With HSE06+D3(BJ), we obtain for Ga4Al2In2TeSe3S4 (Cm) (remark: doubtful: it includes the strain energy of another functional's geometry) a mixing energy relative to Ga2AlInSe2S2 and Ga2AlInTe2S2 in the P3m1 structure of 3.250 meV/atom.